HSE gives RbCr2PaO8 (C2/m) a computed energy band gap of 2.00 eV.

r²SCAN predicts that RhLi2KF6 (C2/c) has a computed energy band gap of 2.64 eV.

r²SCAN gives Ga13Ag2 (R-3m) a computed energy band gap of 0.00 eV.

HSE predicts that PbAlO2H2F3 (P-1) has a computed energy band gap of 5.93 eV.

HSE gives MoZnRbF6 (Imma) a computed energy band gap of 3.75 eV.

HSE predicts that Be2MnBr6 (Ibam) has a computed energy band gap of 5.16 eV.

r²SCAN gives Gd2CuSe4O12 (P21/c) a computed energy band gap of 1.67 eV.

HSE gives Ba5TlI5 (C2/m) a computed energy band gap of 0.00 eV.

r²SCAN predicts that AlLa3Ge (C2/m) has a computed energy band gap of 0.00 eV.

HSE predicts that InHf2Sb3 (P-4m2) has a computed energy band gap of 0.00 eV.

HSE predicts that C4H12N2O8SeU (C2/m) has a computed energy band gap of 4.40 eV.

HSE gives RbKBa2Br6 (R3) a computed energy band gap of 5.73 eV.

r2SCAN+rVV10 gives AlCsP2Se7 (C2) a computed energy band gap of 1.86 eV.

r²SCAN gives MgRaSi (P4/nmm) a computed energy band gap of 0.00 eV.

r²SCAN predicts that Hf5Si4 (P41212) has a computed energy band gap of 0.00 eV.

r2SCAN+rVV10 gives C18H26Cl2N2 (P-1) a computed energy band gap of 2.51 eV.

HSE predicts that C10H12BrNO2 (P21) has a computed energy band gap of 4.68 eV.

r2SCAN+rVV10 predicts that La4P2Te (R-3m) has a computed energy band gap of 0.00 eV.

HSE gives Ir3MnRb2O12 (R-3m) a computed energy band gap of 0.30 eV.

HSE gives ordered Cs0.5Na0.5ClO4 (R-3m) a computed energy band gap of 7.83 eV.

HSE gives CrMgSF5 (P1) a computed energy band gap of 2.40 eV.

HSE gives Ba2MnSnTe5 (Cmc21) a computed energy band gap of 0.34 eV.

HSE predicts that ordered Sc3SiTe1.5Se0.5 (C2/m) has a computed energy band gap of 0.00 eV.

r2SCAN+U gives Li4MnV3(PO4)4 (Pm) a computed energy band gap of 3.00 eV.